Simulation summary

crystal; space group; theory; ΔE_f [eV per atom]
AgInSnO4; Pmc21; GGA-PBEsol; -1.22